Simulation summary

α-cristobalite SiO2(101) with 4.9 single silanols per nm², etch step (*NH)(*O)2SiF + H(g) → (*O)2SiHF + *NH• (H• breaking the Si-N back bond, from the Si side; NH in place of one of the site's O neighbours), 1.63 nm² cell by rev-vdW-DF2//r2SCAN+rVV10 (remark: not checked against measurements; the product is barely a minimum) -> ΔE from the separated reactants to the product 1.45 eV
Si impurity at the Σ5 (310)[001] symmetric tilt grain boundary in face-centered cubic Rh, solute replacing Rh at 2.3 Å from the GB plane, coverage of 1 atom per 0.91 nm² by DFT-r2SCAN (remark: this method missed its lab check) -> solute binding energy relative to a substitutional site in bulk Rh, negative if bound -0.11 eV
aminated monoclinic HfO2(001), with 3.8 bridging NH2 and 3.8 bridging OH per nm², etch step *Hf + *OH + HCl(g) + H2O(g) → *Hf-Cl + H2O(g) + H2O(g) (HCl turning OH into H2O, with H2O as the proton's relay), 1.06 nm² cell by HSE06-D3(BJ)//r2SCAN+rVV10 (remark: not checked against measurements; a barrierless path may exist; the surface is metastable, as it has a lower form) -> barrier height measured from the adsorbed state 0.05 eV, TS energy relative to separated reactants -0.77 eV
transfer of one I atom from adsorbed cyclo[CH(SiI2)CHCHCHCH] to the surface, giving cyclo[CH(SiI)CHCHCHCH]*, on the silicon-terminated (111) facet of NiSi2 by rev-vdW-DF2 (remark: this method missed its lab check) -> forward activation barrier from the adsorbed reactant 0.51 eV
β-silicon nitride, interstitial Ta (Ta_i), charge +2, spin 3/2, about S6 symmetry, nucleus: N with 3 Si at 1.70 to 1.74 Å, 4.47 Å from the atom with the most spin, mean of 6 alike by DFT-HSE06 -> ¹⁴N principal hyperfine coupling constant (smallest in magnitude) 0.46 MHz, intermediate-magnitude principal value of the ¹⁴N hyperfine tensor 0.47 MHz, ¹⁴N hyperfine A-tensor eigenvalue with the largest absolute value 0.82 MHz, core-polarization correction to the ¹⁴N Fermi-contact hyperfine coupling -0.05 MHz
Sc:Hf0.5Zr0.5O2 in the antipolar Pbca phase, 6.25 cation% Sc, with compensating V_O on 1.56% of O sites, Hf15Zr15Sc2O63 SQS supercell, one configuration, matched to the polar phase's (001) plane at -1% biaxial strain, own lowest-energy orientation by DFT (LDA) (remark: not checked against measurements) -> shortest cell edge in the pseudocubic setting 4.946 Å, pseudocubic lattice parameter b_pc, with a_pc ≤ b_pc ≤ c_pc 5.053 Å, max(a_pc, b_pc, c_pc) 5.135 Å
oxygen vacancy in amorphous In–Ga–Zn–O (In:Ga:Zn = 1:1:4) by HISS (remark: a learned potential made the glass; not checked against measurements) -> standard deviation over sites of the lowest single-hop vacancy migration barrier, charge +2 0.36 eV
wurtzite ZnO with Mg on 75% of the cation sites, stress-free, one quasi-random Mg36Zn12O48 cell, single domain by DFT-PBEsol (remark: not checked against measurements) -> elastic stiffness C11 192 GPa, elastic stiffness C12 106 GPa, elastic stiffness C13 97 GPa, elastic stiffness C33 146 GPa, elastic stiffness C44 50 GPa